crystal & system & method & net spin on all the Hf atoms [electrons] & net spin on all the Lu atoms [electrons] & net spin on all the O atoms [electrons] & net spin on all the Sn atoms [electrons] \\
\hline
monoclinic HfO2 & Lu(Hf)-Sn(Hf) pair, charge +1, spin 1, about C1 symmetry & DD-PBE0 on HSE06 geometries & -0.06 & 0.01 & 2.05 & -0.01 \\